First-principles data

- Pt2Mo-type Ni₂V [Immm, No. 71], (001)-oriented surface, 3.8 Å film: PET-OMat-S (machine-learned potential) surface energy per unit area 2.63 J/m2
- wurtzite AlN, (11-20)-oriented surface, 6.3 Å film: GGA-PBE CBM depth below vacuum 3.06 eV; vs experiment: AlN (P63mc): electron affinity = 1.9 eV
- CGe₂Si₃ [P3m1, No. 156], (11-20)-oriented surface, 3.6 Å film: AM05 CBM depth below vacuum 4.25 eV
- CHf₂N₂Zr [P-3m1, No. 164], (10-10)-oriented surface, 11.3 Å film: GGA-PBE vacuum work function 3.75 eV
- ClCu₂N₂Sc [P-6m2, No. 187], (11-20)-oriented surface, 4.8 Å film: PET-MAD-S 1.6 (machine-learned potential) surface energy per unit area 0.82 J/m2
- trigonal Se [P3221], neutral H interstitial, 27-atom cell, from the pure elements: revPBE (remark: doubtful: it includes the strain energy of another functional's geometry) formation enthalpy 1.07 eV
- BScSe₃ [I-4m2, No. 119], (100)-oriented surface, 7.2 Å film: DFT-LDA (remark: doubtful: it includes the strain energy of another functional's geometry) surface energy per unit area 0.54 J/m2
- NbMoAl6 [P4/mmm], neutral O interstitial, 32-atom cell: GGA-PBE (remark: doubtful) D(E) averaged from about 0.4 eV below to about 0.4 eV above E_F 0.368 states/eV per atom